DFT results

When WHfMo2Se8 (space group Pmm2, no. 25) is calculated with MACE-MPA-0 (machine-learned potential) (remark: doubtful: it includes the strain energy of another functional's geometry), the WMo3Se8–WHf3Se8 mixing energy (Pmm2 endmembers as reference) is 38.54 meV atom⁻¹.